Ti (Im-3m); GGA-PBEsol; N(E) within ~0.2 eV of E<sub>F</sub> 2.311 states/eV per atom; Fermi velocity averaged over the Fermi surface 2.953 10⁵ m/s
ordered Hf<sub>0.75</sub>Zr<sub>0.25</sub>C (#166), -1.5% uniaxial strain along [0001]; AM05; N(E) within ~0.2 eV of E<sub>F</sub> 0.144 states/eV per atom
ordered Ti<sub>0.5</sub>Zr<sub>0.5</sub>N (#187), +2% biaxial strain in the (10-10) plane; GGA-PBE; N(E) within ~0.2 eV of E<sub>F</sub> 0.321 states/eV per atom; Fermi velocity averaged over the Fermi surface 4.792 10⁵ m/s; E(ε) − E(0) 14.87 meV atom⁻¹; average in-plane stress (tensile positive) 10.19 GPa
HfTiVN3 (P3m1); AM05; N(E) within ~0.2 eV of E<sub>F</sub> 0.474 states/eV per atom
Ni6InAs (P4/mmm), +2.4% biaxial strain in the (100) plane, other dimensions held; GGA-PBE (remark: doubtful); N(E) within ~0.2 eV of E<sub>F</sub> 0.673 states/eV per atom
rock-salt SiC (Fm-3m); LDA; N(E) within ~0.2 eV of E<sub>F</sub> 0.153 states/eV per atom; Fermi velocity averaged over the Fermi surface 5.110 10⁵ m/s
Ga4S3Te3 (C2/m), on the lattice of Sb4S3Te3; rVV10; N(E) within ~0.2 eV of E<sub>F</sub> 0.459 states/eV per atom
MoNbTa2P4 (P3m1), under biaxial strain of +4.5% in the (0001) plane; GGA-PBEsol; N(E) within ~0.2 eV of E<sub>F</sub> 0.279 states/eV per atom; E(ε) − E(0) 52.55 meV atom⁻¹; average in-plane stress (tensile positive) 11.82 GPa
TaVN2 (P-6m2); LDA (remark: doubtful); N(E) within ~0.2 eV of E<sub>F</sub> 0.099 states/eV per atom
MnCoPd3Pt3 (Pmm2); PW91; N(E) within ~0.2 eV of E<sub>F</sub> 1.117 states/eV per atom; spin polarisation of the electronic states near the Fermi level -31.94 %; largest local magnetic moment (spin contribution) 3.886 μB
Pt<sub>3</sub>Li (#221); GGA-PBEsol; N(E) within ~0.2 eV of E<sub>F</sub> 0.552 states/eV per atom; G<sub>H</sub> 98.14 GPa; VRH-averaged elastic modulus E 255.2 GPa; single-crystal elastic constant C11 303.1 GPa; single-crystal elastic constant C12 167.6 GPa; single-crystal elastic constant C44 125.8 GPa
HfNb<sub>2</sub>MoN<sub>4</sub> (#10), +1% biaxial strain in the (001) plane; optB88-vdW; N(E) within ~0.2 eV of E<sub>F</sub> 0.288 states/eV per atom
HfRuSr2O6 (P4/mmm), P = 8 GPa; GGA-PBE (remark: doubtful); N(E) within ~0.2 eV of E<sub>F</sub> 0.297 states/eV per atom; spin polarisation of the electronic states near the Fermi level -14.41 %; largest local magnetic moment (spin contribution) 1.275 μB
ordered SrPd<sub>2</sub>AsSb<sub>0.5</sub>P<sub>0.5</sub> (#99), +2.4% biaxial strain in the (100) plane; GGA-PBE; N(E) within ~0.2 eV of E<sub>F</sub> 0.464 states/eV per atom; E(ε) − E(0) 10.35 meV atom⁻¹; average in-plane stress (tensile positive) 3.264 GPa
1T-chromium disulfide; r²SCAN; N(E) within ~0.2 eV of E<sub>F</sub> 0.539 states/eV per atom; Fermi velocity averaged over the Fermi surface 3.663 10⁵ m/s; spin polarisation of the electronic states near the Fermi level 69.71 %; largest local magnetic moment (spin contribution) 2.529 μB
Ba<sub>2</sub>BiTaO<sub>6</sub> (#123); r²SCAN; N(E) within ~0.2 eV of E<sub>F</sub> 0.089 states/eV per atom